First-principles data

InSbSiSe5 (Pc) by r2SCAN+rVV10 → volume per atom 27.3 Å3/atom